{"compound": "Sm/ZnTe(001) Schottky junction", "method": "DFT-r2SCAN", "specific interface energy γi [J m-2]": -2.66}
{"compound": "tetragonal HfO2(001) (distorted by relaxation)/δ-NbN(100) stack", "method": "r2SCAN+rVV10", "remark": "an idealized interface; this method failed its lab check", "inverse interface capacitance (electronic response only) [m²/F]": 1.1, "additional equivalent oxide thickness (EOT) with clamped ions [angstrom]": 0.4}
{"compound": "amorphous Be0.9Ti0.1O1.1 on 4H-SiC", "method": "r2SCAN with hybrid band edges", "remark": "a learned potential made the glass", "Ev(4H-SiC) - Ev(Be0.9Ti0.1O1.1) [eV]": 2.50}
{"compound": "Cu15Si4(100)/BaS(100) stack", "method": "r2SCAN+rVV10", "smallest cross-interface atomic separation [angstrom]": 2.25, "interfacial dipole shift [eV]": 2.16}
{"compound": "Nb2AlC/diamond(111) Schottky junction", "method": "DFT-r2SCAN", "specific interface energy γi [J m-2]": 2.20}
{"compound": "largely disordered Lu3Cu on an amorphous HfO2 substrate, with 4.5 interfacial O atoms per nm²", "method": "DFT-r2SCAN", "remark": "a learned potential made the glass", "vacuum work function of the separated metal slab [eV]": 3.338}
{"compound": "MgTi2O5(110)/ScTaO4(010)", "method": "r2SCAN+rVV10 with HSE06 band edges", "Ev(MgTi2O5) - Ev(ScTaO4) [eV]": 0.47, "Ec(MgTi2O5) - Ec(ScTaO4) [eV]": -0.87}
{"compound": "Zr3Al on an amorphous HfSiO4 substrate", "method": "r2SCAN with HSE06 band edges", "remark": "a learned potential made the glass; doubtful", "Schottky barrier height for holes [eV]": 4.891}
{"compound": "CdS/ZnS0.25Se0.0625Te0.6875 on InP(110)", "method": "HSE06 + spin-orbit coupling", "Ec(ZnS0.25Se0.0625Te0.6875) - Ec(CdS) [eV]": 0.861, "Ev(CdS) - Ev(ZnS0.25Se0.0625Te0.6875) [eV]": -1.125, "theoretical bandgap of CdS [eV]": 2.087, "theoretical bandgap of ZnS0.25Se0.0625Te0.6875 [eV]": 1.823}
{"compound": "Ba3Nb2O8(0001)/Ba4Ta2O9(0001) stack", "method": "r2SCAN+rVV10", "interface separation energy [J m-2]": 1.18, "smallest cross-interface atomic separation [angstrom]": 2.59, "interfacial dipole shift [eV]": 0.23}
{"compound": "Pnma SrHfO3(001) on Pnma Sb2Se3(100)", "method": "r2SCAN+rVV10 with HSE06 band edges", "Ev(SrHfO3) - Ev(Sb2Se3) [eV]": -1.80, "Ec(SrHfO3) - Ec(Sb2Se3) [eV]": 2.60}
{"compound": "crystalline W3Lu on an amorphous Al2O3 substrate", "method": "DFT-r2SCAN", "remark": "a learned potential made the glass", "vacuum work function of the separated metal slab [eV]": 3.809, "rigid work of separation [J m-2]": 3.506}